Simulation summary

zirconium disilicide (ZrSi2) (Cmcm), Y impurity, chemical-potential range limited by precipitation of the pure elements or by vacancies forming spontaneously, without other compounds as competing phases | r2SCAN (remark: this method missed its lab check) | equilibrium activation energy for diffusion by the Zr vacancy mechanism, relative to its most stable site (Zr-rich limit): 8.15 eV | equilibrium activation energy for diffusion by the Zr vacancy mechanism, relative to its most stable site (Si-rich limit): 6.56 eV
zirconium carbide (ZrC) (Fm-3m), Sn impurity, chemical-potential range limited by precipitation of the pure elements or by vacancies forming spontaneously, without other compounds as competing phases | RPBE on r2SCAN geometries (remark: the same calculation in r2SCAN missed its lab check; this route is in doubt) | equilibrium activation energy for diffusion by the Zr vacancy mechanism, relative to its most stable site (Zr-rich limit): 9.57 eV | equilibrium activation energy for diffusion by the Zr vacancy mechanism, relative to its most stable site (C-rich limit): 8.69 eV